Simulation summary

When InAl6P7 (Imm2) is calculated with PBEsol, the softest optical mode frequency at q = 0 (negative if unstable) is 61.17 cm⁻¹.

When Ir2AuZn3 (Cmmm) is calculated with SOGGA, the average volume per atom is 13.8 Å3/atom.

When Ag3CuAl2 (Pm) is calculated with PBEsol, the electron-phonon resistivity at 300 K is 7.0 uOhm cm.

When In2Al2P3As (R3m) (+1.5% biaxial strain in the (0001) plane) is calculated with r2SCAN (remark: without LO-TO splitting), the highest phonon wavenumber at q = 0 (without LO–TO splitting) is 436 cm⁻¹.

We ran PBEsol on Ca2Pd3Si (R-3m) (-1% biaxial strain in the (11-20) plane) and found that its softest optical mode frequency at q = 0 (negative if unstable) is 85.22 cm⁻¹.

When Cs2Mg2AsSb (P4mm) is calculated with PBEsol (remark: doubtful), the mean high-frequency relative permittivity is 7.871, the κ_l,avg (300 K) is 1.708 W m⁻¹ K⁻¹, the phonon thermal conductivity κ_ph in the plane normal to c at 300 K is 2.269 W m⁻¹ K⁻¹, the lattice thermal conductivity κ_L along c at 300 K is 0.586 W m⁻¹ K⁻¹, the average κ_L at 300 K (isotopically pure) is 1.724 W m⁻¹ K⁻¹ and the mean long-wavelength refractive index is 2.805.

When CuHg2GaS4 (I-42m) is calculated with HSE06, the reciprocal of the direction-averaged inverse hole effective mass is 0.322 m_0.

When BaCu2Bi2 (P4/nmm) is calculated with OFR2 (remark: doubtful), the DOS within ~0.2 eV of E_F is 0.367 states/eV per atom.